First-principles data

Task: estimate the DFT (r2SCAN) result for the (001) Ir6Pt2B8IBr2 surface (space group P-1).
Answer: workfunction 5.57 eV

Q: What does a search for hops corrected in HSE06 (with a learned potential, which alone relaxed some or all structures) give for Ba$_{2}$Cl$_{6}$Mg (space group P$\bar{3}$) (ion: Mg, by: vacancy, directions: 1)?
A: The E$_{m}$(V_Mg) along the lowest-barrier path (HSE06) is 0.85 eV.

Task: estimate the DFT (r2SCAN) result for a (110)-oriented Ni$_{4}$RuY surface (space group Cmmm).
Answer: surface energy per unit area 2.02 J m⁻²

Q: What does DFT (r2SCAN) give for a (0001)-oriented As$_{2}$CTa$_{2}$ surface (space group P$\bar{3}$m1)?
A: The workfunction is 5.28 eV.

Q: What does HSE06+D3 give for ordered AlSb$_{0.5}$As$_{0.5}$ (space group I$\bar{4}$2d)?
A: The net spin moment is 0.00 μB/atom.

Q: What does DFT (r2SCAN) give for FO$_{35}$Pb$_{12}$TcTi$_{11}$ (space group Fmm2)?
A: The net spin moment is 0.00 μB/atom.

Task: estimate the DFT (r2SCAN) result for the (201) surface of VAsO4 (space group Cmcm).
Answer: surface energy per unit area 0.39 J m⁻²

Task: estimate the DFT (r2SCAN) result for Ge$_{4}$InN$_{7}$Sr (space group P6$_{3}$mc).
Answer: calculated bandgap energy 1.97 eV

Task: estimate the r2SCAN+rVV10 result for AsRh$_{2}$Th (space group P2$_{1}$/c).
Answer: bulk elastic modulus 107 GPa

Q: What does r2SCAN+rVV10 give for Ca$_{2}$Se$_{5}$Tb$_{2}$ (space group P$\bar{3}$m1) (remark: 4f levels left out)?
A: The calculated bandgap energy is 2.12 eV.

Task: estimate the DFT (r2SCAN) result for CuPt$_{8}$ (space group I4/mmm).
Answer: net spin moment 0.00 μB/atom

Q: What does DFT (r2SCAN) give for Ir$_{4}$KSi$_{3}$ (space group P4/mmm)?
A: The formation enthalpy is -0.52 eV per atom.

Q: What does r2SCAN+rVV10 give for a (21$\bar{3}$0)-oriented copper(I) antimonide surface (space group P6$_{3}$/mmc)?
A: The workfunction is 4.66 eV.

Task: estimate the DFT (r2SCAN) result for a (100)-oriented CuGa$_{2}$Ta surface (space group P4/mmm).
Answer: surface energy per unit area 1.75 J m⁻²

Q: What does DFT (r2SCAN) give for CuO$_{6}$Sr$_{4}$ (space group C2/c)?
A: The crystallographic density D$_{x}$ is 5.30 g/cm3, the E$_{compound}$ − E$_{competing}$ phases is 80 meV atom⁻¹ and the cohesive energy is 4.87 eV per atom.

Q: What does r2SCAN+rVV10 give for HfS$_{4}$Sn (space group P2/m)?
A: The formation enthalpy is -1.10 eV per atom.

Task: estimate the DFT (r2SCAN) result for cubic hafnium vanadate (space group Pa$\bar{3}$).
Answer: net spin moment 0.00 μB/atom

Task: estimate the DFT (r2SCAN) result for a (114)-oriented Au$_{7}$Hg surface (space group I4/mmm).
Answer: surface energy per unit area 0.77 J m⁻²

Task: estimate the DFT (r2SCAN) result for Lu3Hf2N4 (space group R-3m).
Answer: crystallographic density D$_{x}$ 12.42 g/cm3, E$_{compound}$ − E$_{competing}$ phases 92 meV atom⁻¹, cohesive energy 6.74 eV per atom and density of states at the Fermi energy 0.21 per eV per atom

Q: What does r2SCAN+rVV10 give for the (001) surface of Ge3Se5F2 (space group P21)?
A: The electron affinity E$_{ea}$ calculated with a semilocal XC functional is 5.54 eV and the ionisation energy I at the semilocal level is 7.16 eV.

Q: What does DFT (r2SCAN) give for LiO$_{8}$Ti$_{5}$ (space group C2/m) (remark: the magnetic order is undecided)?
A: The net spin moment is 0.09 μB/atom.

Task: estimate the DFT (r2SCAN) result for a (11$\bar{2}$)-oriented Ca$_{7}$F$_{48}$LiMg$_{16}$ surface (space group P1) (remark: may be polar).
Answer: surface energy per unit area 0.66 J m⁻²

Task: estimate the DFT (r2SCAN) result for Fe$_{26}$Pt$_{3}$ (space group R3m).
Answer: maximum atomic magnetic moment μ$_{max}$ 3.18 Bohr magnetons, J$_{s}$ 2.38 T, abs(P(E$_{F}$)) 67 % and ferromagnetic stabilization energy relative to the lowest competing magnetic order 50 meV per magnetic atom

Task: estimate the DFT (r2SCAN) result for cesium lanthanum rhodium silicide (CsLaRh4Si4) (space group P4/mmm).
Answer: net spin moment 0.00 μB/atom